{"formula": "Cr on W's site beside a vacancy of Se in free-standing monolayer 2H-WSe2", "xc": "dielectric-dependent range-separated hybrid r2SCAN", "remark": "such values missed their lab check", "trap level Et − Ev (+/0) [eV]": 0.25, "trap depth Ec − Et (+/0) [eV]": 2.33, "ε(+1/0) vs. vacuum [eV]": -5.52, "trap level Et − Ev (0/−) [eV]": 1.22, "trap depth Ec − Et (0/−) [eV]": 1.35, "ε(0/-1) vs. vacuum [eV]": -4.54}